First-principles data

Within PBEsol+D3(BJ), Ba3Sr3B2P2O6 (P-6m2) (remark: doubtful: it includes the strain energy of another functional's geometry) is found to have a formation energy referenced to the P63/mmc phases of Sr₃BPO₃ and Ba₃BPO₃ of 16.86 meV per atom.